Computed values

formula  symmetry  system  method  remark  result
In4NP2Sb  P-4m2  +6.75% shear strain between [001] and [100]  DFT (PBE)  doubtful  average DOS within approximately ±0.2 eV of the Fermi level 0.110 states/eV per atom
SnSi5C4Ge2  R3  -  DFT-LDA  -  atomic volume 14 Å³/atom
Ga2PAs  Cm  +1.5% biaxial strain in the (001) plane  GFN1-xTB (tight binding)  -  E_strained − E_unstrained 3.385 meV/atom; mean biaxial stress (tension positive) 1.566 GPa
HfTi2VO8  P2  -  rSCAN  -  net magnetization 0.1 μB/atom